## TaNb₁₄Ir [Cmmm, no. 65], neutral V_Nb center (site 6 of 6), 32-atom cell, from the pure elements
PBEsol results
formation energy: 3.20 eV